First-principles data

| formula | system | method | remark | short lattice constant of the pseudocubic cell [angstrom] | intermediate edge length of the pseudocubic cell [angstrom] | longest pseudocubic lattice constant [angstrom] |
|---|---|---|---|---|---|---|
| tetragonal (P42/nmc) Hf0.5Zr0.5O2:La with La at a cation-site fraction of 12.5% and compensating V_O at an O-site fraction of 3.12% | film constrained in plane to the (111) net of the polar phase, biaxially strained by 0%, own lowest-energy orientation, alloy modeled by one Hf14Zr14La4O62 SQS | r2SCAN | not checked against measurements; the tetragonal cell is distorted, and is tetragonal only on average | 5.181 | 5.186 | 5.197 |
| Hf0.5Zr0.5O2 in the tetragonal P42/nmc phase with 12.5% yttrium and 12.5% tantalum substitution on the cation sublattice | zero stress, one Hf12Zr12Y4Ta4O64 special quasirandom structure (SQS) | PBEsol | not checked against measurements | 5.088 | 5.099 | 5.170 |
| P42/nmc-phase ZrO2 with 6.25% Y cation substitution, charge-compensated by vacancies on 1.56% of O sites, plus uncompensated vacancies on another 3.12% of O sites | zero stress, one Zr30Y2O61 special quasirandom structure (SQS) | r2SCAN+rVV10 | not checked against measurements | 5.091 | 5.102 | 5.170 |
| monoclinic (P21/c) HfO2 with Y on 6.25% of the cation sites and F on 3.12% of the anion sites | stress-free, one quasi-random Hf30Y2O62F2 cell | LDA | not checked against measurements | 5.076 | 5.150 | 5.240 |
| tetragonal (P42/nmc) ZrO2:Y with Y at a cation-site fraction of 12.5% and compensating V_O at an O-site fraction of 3.12% | film constrained in plane to the (001) net of the polar phase, biaxially strained by +2%, own lowest-energy orientation, alloy modeled by one Zr28Y4O62 SQS | r2SCAN | not checked against measurements; the tetragonal cell is distorted, and is tetragonal only on average | 5.098 | 5.215 | 5.404 |
| monoclinic ZrO2 of space group P21/c doped with Al (3.12% of cation sites) and Y (3.12% of cation sites), compensated by vacancies on 1.56% of O sites | zero stress, one Zr30AlYO63 special quasirandom structure (SQS) | r2SCAN | not checked against measurements | 5.162 | 5.220 | 5.314 |
| monoclinic ZrO2 of space group P21/c doped with La (12.5% of cation sites) and Ge (6.25% of cation sites), compensated by vacancies on 3.12% of O sites | zero stress, one Zr26La4Ge2O62 special quasirandom structure (SQS) | r2SCAN+rVV10 | not checked against measurements | 5.204 | 5.263 | 5.296 |
| tetragonal (P42/nmc) Hf0.5Zr0.5O2 with Al on 3.12% of the cation sites, Y on 3.12% of the cation sites and compensating vacancies on 1.56% of the O sites | stress-free, one quasi-random Hf15Zr15AlYO63 cell | HSE06 | not checked against measurements; the tetragonal cell is distorted, and is tetragonal only on average | 5.076 | 5.079 | 5.191 |